Simulation summary

Calculations on the (210) surface of V3Sn in Pm-3n, #223 with r²SCAN yield a surface energy γ of 1.98 J/m^2.
Calculations on the (310) surface of RbCu3Se2 in C2/m, #12 with r²SCAN yield a surface energy γ of 0.30 J/m^2.